DFT results

formula  symmetry  case  method  remark  net spin moment [μB per atom]
trigonal cesium hexafluororhenate(IV) (Cs2ReF6)  P-3m1  (0001) in-plane biaxial strain of +1.5%, no out-of-plane cell relaxation  hybrid DFT (HSE06)  -  0.33
tetragonal Co4AgAl5  P4/mmm  -  hybrid DFT (HSE06)  -  0.32
CrMn2I6  C2/m  +0.5% biaxial strain in the (001) plane  BEEF-vdW  -  1.56
Co7Ir  I4/mmm  -  DFT (r2SCAN)  -  1.81
trigonal Ba3FeTa2O9  P-3m1  +3% (0001) biaxial strain  optB88-vdW  -  0.27
trigonal Eu2H3Cl  P-3m1  +0.8% (0001) biaxial strain  DFT (LDA)  -  2.33
trigonal VHf3S4Te4  P3m1  applied [11-20]–[0001] shear of +3.6%  DFT (LDA)  -  0.07
cubic Mn3Sn  Fm-3m  uniaxial strain ∥ [001]: -1.5%  rVV10  not the ground state; doubtful  0.25
cubic RuFeCoGa  F-43m  -  DFT (PBEsol)  -  1.07
tetragonal NpCuPO  P4/nmm  -  DFT (PBEsol)  -  0.76
BiIn2FeO6  R3  -  PBEsol+U  not the ground state  0.50
double perovskite Sr2CrNbO6  -  ferromagnetic (001) sheets with alternating magnetization  DFT (r2SCAN)  -  0.00
CoCuO4  I41md  at 4 GPa  DFT (LDA)  -  0.30
rhombohedral ZnAg2Mn2O6  R-3  -  MVS  -  0.55
rhombohedral Ba2LaRuO6  R-3  uniaxial strain ∥ [1-100]: -0.8%  DFT (PBEsol)  -  0.30
tetragonal Ru2Ir9Co  P4/mmm  (100) in-plane biaxial strain of +1%, no out-of-plane cell relaxation  DFT (PBEsol)  doubtful  0.07